Formula & Symmetry & Case & Method & Result \\
\hline
NaScPb$_{2}$O$_{6}$ & R3 & In$_\text{Pb}$ center (site 1 of 2), 1 out of 6 & DD-PBE0 & computed widest DOS gap near the Fermi level E$_{F}$ 0.903 eV; computed energy gap between occupied and unoccupied states 0.594 eV; net spin magnetic moment per cell 1 μB; maximum local spin moment 0.286 μB \\
InAuCuBi (11$\bar{2}$0) & P3m1 & 8.7-Å-thick slab & r2SCAN+SOC & vacuum work function 4.4 eV \\